Computed values

According to PBEsol, NaBC (space group No. 187) has a single-crystal elastic constant C13 of 4.16 GPa, a single-crystal elastic constant C33 of 220.7 GPa, a single-crystal elastic constant C44 of 47.75 GPa, a ν$_H$ of 0.186, a longitudinal wave velocity of the polycrystalline aggregate of 10.37 km s⁻¹ and an isotropic aggregate V$_S$ of 6.438 km s⁻¹.

According to PBEsol, BiGa$_2$Rh$_4$Ta$_4$Sb (space group No. 82) has a single-crystal elastic constant C13 of 141.9 GPa, a single-crystal elastic constant C33 of 256.0 GPa, a single-crystal elastic constant C44 of 78.28 GPa, a ν$_H$ of 0.329, a longitudinal wave velocity of the polycrystalline aggregate of 4.772 km s⁻¹ and an isotropic aggregate V$_S$ of 2.407 km s⁻¹.

At the PBEsol level, ZnSnSe (space group P3m1) shows a single-crystal elastic constant C13 of 46.52 GPa, a single-crystal elastic constant C33 of 94.30 GPa, a single-crystal elastic constant C44 of 32.53 GPa, a ν$_H$ of 0.304, a longitudinal wave velocity of the polycrystalline aggregate of 3.734 km s⁻¹ and an isotropic aggregate V$_S$ of 1.980 km s⁻¹.

At the PBEsol level, ZnIr$_2$V (space group No. 123) shows a single-crystal elastic constant C13 of 214.6 GPa, a single-crystal elastic constant C33 of 290.9 GPa, a single-crystal elastic constant C44 of 138.5 GPa, a ν$_H$ of 0.318, a longitudinal wave velocity of the polycrystalline aggregate of 5.039 km s⁻¹ and an isotropic aggregate V$_S$ of 2.602 km s⁻¹.

At the PBEsol level, ZnCu$_2$Au (space group No. 123) shows a single-crystal elastic constant C13 of 142.6 GPa, a single-crystal elastic constant C33 of 185.2 GPa, a single-crystal elastic constant C44 of 72.02 GPa, a directionally averaged bare plasma frequency of 8.154 eV, a Drude plasma frequency for light polarized in the basal plane of 8.358 eV and an ω$_p$ ∥ c of 7.730 eV.

At the LDA+U level, VCu$_3$S$_3$Te (space group No. 160) shows a single-crystal elastic constant C13 of 33.78 GPa, a single-crystal elastic constant C33 of 72.82 GPa, a single-crystal elastic constant C44 of 32.60 GPa, a ν$_H$ of 0.262, a longitudinal wave velocity of the polycrystalline aggregate of 4.106 km s⁻¹ and an isotropic aggregate V$_S$ of 2.331 km s⁻¹.

According to PBEsol, LaCaTeSe (space group No. 160) has a single-crystal elastic constant C13 of 44.24 GPa, a single-crystal elastic constant C33 of 79.44 GPa, a single-crystal elastic constant C44 of 46.28 GPa, a directionally averaged bare plasma frequency of 3.523 eV, a Drude plasma frequency for light polarized in the basal plane of 3.686 eV and an ω$_p$ ∥ c of 3.171 eV.

At the PBEsol level, CuCo$_2$Ti$_3$ (space group No. 164) shows a single-crystal elastic constant C13 of 132.6 GPa, a single-crystal elastic constant C33 of 255.7 GPa, a single-crystal elastic constant C44 of 43.20 GPa, a maximum local spin moment of 0.524 μ_B, a ν$_H$ of 0.374 and a longitudinal wave velocity of the polycrystalline aggregate of 5.874 km s⁻¹.

At the PBEsol level, Ba$_2$RbO$_6$At (space group No. 148) shows a single-crystal elastic constant C13 of 25.55 GPa, a single-crystal elastic constant C33 of 82.30 GPa, a single-crystal elastic constant C44 of 14.24 GPa, a ν$_H$ of 0.368, a longitudinal wave velocity of the polycrystalline aggregate of 3.383 km s⁻¹ and an isotropic aggregate V$_S$ of 1.544 km s⁻¹.

According to HSE06, CuLuOTe (space group No. 129) has a single-crystal elastic constant C13 of 49.65 GPa, a single-crystal elastic constant C33 of 117.1 GPa, a single-crystal elastic constant C44 of 24.47 GPa, a ν$_H$ of 0.305, a longitudinal wave velocity of the polycrystalline aggregate of 3.873 km s⁻¹ and an isotropic aggregate V$_S$ of 2.050 km s⁻¹.

At the BEEF-vdW level, RbAgF2 (space group R-3m) shows a single-crystal elastic constant C13 of 14.73 GPa, a single-crystal elastic constant C33 of 48.88 GPa, a single-crystal elastic constant C44 of 1.54 GPa, a ν$_H$ of 0.400, a longitudinal wave velocity of the polycrystalline aggregate of 2.389 km s⁻¹ and an isotropic aggregate V$_S$ of 0.975 km s⁻¹.

At the PBEsol level, Sr2Zn2Sb2O (space group P63/mmc) shows a single-crystal elastic constant C13 of 28.95 GPa, a single-crystal elastic constant C33 of 79.75 GPa, a single-crystal elastic constant C44 of 37.67 GPa, a ν$_H$ of 0.248, a longitudinal wave velocity of the polycrystalline aggregate of 4.169 km s⁻¹ and an isotropic aggregate V$_S$ of 2.411 km s⁻¹.

According to r2SCAN, AgPtMg$_2$ (space group No. 123) has a single-crystal elastic constant C13 of 85.12 GPa, a single-crystal elastic constant C33 of 94.60 GPa, a single-crystal elastic constant C44 of 65.30 GPa, a ν$_H$ of 0.347, a longitudinal wave velocity of the polycrystalline aggregate of 3.892 km s⁻¹ and an isotropic aggregate V$_S$ of 1.883 km s⁻¹.

At the PBEsol level, GaTa$_2$C (space group No. 160) shows a single-crystal elastic constant C13 of 149.7 GPa, a single-crystal elastic constant C33 of 339.7 GPa, a single-crystal elastic constant C44 of 149.8 GPa, a directionally averaged bare plasma frequency of 5.005 eV, a Drude plasma frequency for light polarized in the basal plane of 5.862 eV and an ω$_p$ ∥ c of 2.530 eV.

At the PBEsol level, CsKNaP (space group P-3m1) (remark: doubtful: it relaxed to a cell whose proportions differ from the given one's by over 8%) shows a single-crystal elastic constant C13 of 7.85 GPa, a single-crystal elastic constant C33 of 6.84 GPa, a single-crystal elastic constant C44 of 9.58 GPa, a ν$_H$ of 0.210, a longitudinal wave velocity of the polycrystalline aggregate of 2.713 km s⁻¹ and an isotropic aggregate V$_S$ of 1.643 km s⁻¹.

At the rVV10 level, Zr$_3$S$_2$Se$_4$ (space group No. 146) shows a single-crystal elastic constant C13 of 11.46 GPa, a single-crystal elastic constant C33 of 42.80 GPa, a single-crystal elastic constant C44 of 10.54 GPa and a ν$_H$ of 0.240.

According to PBEsol, RhB (space group No. 187) has a single-crystal elastic constant C13 of 195.5 GPa, a single-crystal elastic constant C33 of 647.0 GPa, a single-crystal elastic constant C44 of 115.4 GPa and a ν$_H$ of 0.402.

At the rVV10 level, Cd2Al2S2Se3 (space group P-3m1) shows a single-crystal elastic constant C13 of 20.53 GPa, a single-crystal elastic constant C33 of 58.44 GPa, a single-crystal elastic constant C44 of 12.66 GPa and a ν$_H$ of 0.299.

At the HSE06 level, ZnHfAl (space group No. 107) shows a single-crystal elastic constant C13 of 76.09 GPa, a single-crystal elastic constant C33 of 114.5 GPa, a single-crystal elastic constant C44 of 79.68 GPa, a ν$_H$ of 0.293, a longitudinal wave velocity of the polycrystalline aggregate of 4.313 km s⁻¹ and an isotropic aggregate V$_S$ of 2.332 km s⁻¹.

At the PBEsol level, HgTlAs3O6 (space group R3) shows a single-crystal elastic constant C13 of 15.39 GPa, a single-crystal elastic constant C33 of 63.99 GPa, a single-crystal elastic constant C44 of 9.28 GPa, a ν$_H$ of 0.327, a longitudinal wave velocity of the polycrystalline aggregate of 2.708 km s⁻¹ and an isotropic aggregate V$_S$ of 1.374 km s⁻¹.

According to rVV10, Ge$_2$Y$_2$S$_5$ (space group No. 164) has a single-crystal elastic constant C13 of 21.88 GPa, a single-crystal elastic constant C33 of 56.52 GPa, a single-crystal elastic constant C44 of 11.64 GPa and a ν$_H$ of 0.288.

At the PBEsol level, IrAgCs$_2$Cl$_6$ (space group No. 164) shows a single-crystal elastic constant C13 of 1.95 GPa, a single-crystal elastic constant C33 of 22.19 GPa, a single-crystal elastic constant C44 of 1.52 GPa, a ν$_H$ of 0.305, a longitudinal wave velocity of the polycrystalline aggregate of 1.926 km s⁻¹ and an isotropic aggregate V$_S$ of 1.020 km s⁻¹.

At the HSE06 level, In$_2$Co (space group No. 123) shows a single-crystal elastic constant C13 of 59.65 GPa, a single-crystal elastic constant C33 of 243.5 GPa, a single-crystal elastic constant C44 of 32.92 GPa, a ν$_H$ of 0.292, a longitudinal wave velocity of the polycrystalline aggregate of 4.485 km s⁻¹ and an isotropic aggregate V$_S$ of 2.432 km s⁻¹.

According to PBEsol, Sc2NiAl (space group P4/mmm) has a single-crystal elastic constant C13 of 81.09 GPa, a single-crystal elastic constant C33 of 105.0 GPa, a single-crystal elastic constant C44 of 64.28 GPa, a directionally averaged bare plasma frequency of 3.553 eV, a Drude plasma frequency for light polarized in the basal plane of 4.029 eV and an ω$_p$ ∥ c of 2.324 eV.